First-principles data

| Crystal | Space group | System | Method | Remark | Result |
|---|---|---|---|---|---|
| Nb2MoO8 | Cmm2 | at 7.5 GPa | r2SCAN meta-GGA | doubtful: the result may have an error that comes from the set-up or the analysis | hole conductivity effective mass (directional harmonic mean) 2.386 m_e |
| monoclinic wolframite-type CuWO4 | - | - | HSE12 | not the ground state | magnetic moment per atom 0.17 μ_B/atom |
| C17H10N5O8Se4 | P-1 | - | HSE06+D3(BJ) | doubtful: the cell isn't fully relaxed; without LO-TO splitting | highest Γ-point phonon frequency 3325 cm-1 |
| Mo3Co3Ag2 | Pmm2, orthorhombic | - | DFT (PBEsol) | - | cell volume per atom 13.9 Å³ per atom |
| Mg2HgS2Te | Cm, monoclinic | - | WC | - | E_form -0.95 eV/atom |
| CrIr2 | C2/m, monoclinic | - | DFT (PBEsol) | - | cell volume per atom 13.1 Å³ per atom |
| MnCo2 | Fd-3m, cubic | on the lattice of TiCo2 | PET-OMat-S (machine-learned potential) | - | polycrystalline longitudinal sound velocity 5.419 km s⁻¹; polycrystalline transverse sound velocity 2.569 km s⁻¹; Debye temperature ΘD from the average sound velocity 373.5 K |
| K2ZrPoO6 | P4/mmm, tetragonal | P4/mmm order with 33% unlike pairs | HSE06 hybrid DFT | - | computed band-gap energy 0.00 eV |